Calculations on Cl2 adsorbate on a clean InP(110) substrate (coverage 0.68 per nm², intact) with rev-vdW-DF2//r2SCAN+rVV10 (remark: the same calculation in r2SCAN+rVV10 missed its lab check; at best metastable, as a reacted form is lower in r2SCAN+rVV10) yield an adsorption energy, defined as E(adsorbate/surface) − E(surface) − E(free adsorbate) of -0.63 eV. With r2SCAN+rVV10, we obtain for H2S adsorbed on Cu(100), with half a layer of Cl in fourfold hollows (c(2×2)) (coverage 0.99 per nm², intact) (remark: not checked against measurements) an adsorption energy, defined as E(adsorbate/surface) − E(surface) − E(free adsorbate) of -0.17 eV. Calculations on the SiCl2(CH3)2/Ir(111) adsorption system with optB88-vdW//rev-vdW-DF2 (remark: the same calculation in rev-vdW-DF2 missed its lab check) yield an energy of adsorption (negative = exothermic) of -0.66 eV and a formation energy (gas-phase reference states: CH4, SiH4, HCl, H2) of -2.15 eV. Calculations on SiH3-adsorbed hydroxylated anatase TiO2 (001) surface, 4.7 terminal OH groups/nm² (coverage 0.78 per nm², intact) with RPBE-D3//r2SCAN+rVV10 (remark: not checked against measurements; a self-trapped state could be lower; the gap nearly closes, so it's sensitive to the cell and method; the real surface's reconstruction is left out; a bond of the surface opens) yield an adsorption energy, defined as E(adsorbate/surface) − E(surface) − E(free adsorbate) of -2.43 eV. With HSE06-D3//r2SCAN+rVV10, we obtain for N2O adsorption on Si(100)-2×1 with a single H on each atom of every dimer (coverage 0.85 per nm², intact) (remark: not checked against measurements; at best metastable, as a reacted form is lower in r2SCAN+rVV10) an adsorption energy, defined as E(adsorbate/surface) − E(surface) − E(free adsorbate) of -0.18 eV. Calculations on MeSO3H adsorbed on TiN(111), with a full layer of O in the places of the next N (coverage 1.08 per nm², intact) with r2SCAN+rVV10 (remark: not checked against measurements; an idealized termination; at best metastable, as a reacted form is lower in r2SCAN+rVV10; a bond of the surface opens) yield an adsorption energy, defined as E(adsorbate/surface) − E(surface) − E(free adsorbate) of -0.93 eV. Calculations on RuO4 adsorbed on the Ru(0001) surface precovered with 7.9 × 10^14 H atoms/cm² (1.02 nm² cell) with r2SCAN+rVV10//rev-vdW-DF2 (remark: the same calculation in rev-vdW-DF2 missed its lab check on clean surfaces; an adsorbed state may be short-lived; it may split as it lands) yield an energy of adsorption (negative = exothermic) of -5.02 eV. Calculations on H2S adsorbed on α-cristobalite SiO2(101) with 4.9 F per nm² (coverage 0.61 per nm², intact) with ωB97M-V//r2SCAN+rVV10 (remark: not checked against measurements) yield an adsorption energy, defined as E(adsorbate/surface) − E(surface) − E(free adsorbate) of -0.25 eV.